hexagonal ordered SrAg3Al1.5Ga0.5 (P-6m2) by DFT (PBEsol) => E_f -0.27 eV per atom
rhombohedral intermetallic BaRh2Sn (R-3m) by DFT (PBEsol) => E_f -0.42 eV per atom
CSi5 (Imm2) by DFT (r2SCAN) => E_f 0.12 eV per atom
triclinic AgGaGeS3Se (P1) by r2SCAN+D3(BJ)-ATM (remark: doubtful: it includes the strain energy of another functional's geometry) => E_f -0.55 eV per atom
cubic thallium vanadium selenide (Tl3VSe4) (I-43m) by DFT (r2SCAN) => E_f -0.66 eV per atom
trigonal strontium calcium sulfide (Sr2CaS3) (P-3m1) by WC => E_f -2.41 eV per atom
orthorhombic GeIrPtSi (Pmc21) by DFT (r2SCAN) => E_f -0.61 eV per atom
tetragonal As5Ga6Sb (P-4m2) by r2SCAN+D3(BJ)-ATM => E_f -0.39 eV per atom
cubic intermetallic PdAl2 (Fm-3m) by optPBE-vdW => E_f -0.63 eV per atom
orthorhombic titanium telluride (TiTe) (Pnma) by DFT (PBEsol) => E_f -0.74 eV per atom
tetragonal C2SiTa2V (I4mm) by optB86b-vdW (remark: doubtful: it includes the strain energy of another functional's geometry) => E_f -0.28 eV per atom
orthorhombic beryllium mercury zinc selenide (BeHgZnSe3) (Imm2) by LAK (remark: doubtful: it includes the strain energy of another functional's geometry) => E_f -0.54 eV per atom